When interstitial O in a stack of amorphous HfO2 between TiN(001) electrodes with 5.2 more O per nm² (1.5 Å from the electrode's outer plane at interface 1, 8.6×10¹³ per cm²) is calculated with HSE06 (remark: one site in one model; includes another atom's leaving its site; includes a wider rearrangement of the stack; not checked against measurements), the formation energy at the electrode's Fermi level (against O2 molecules) is -1.55 eV.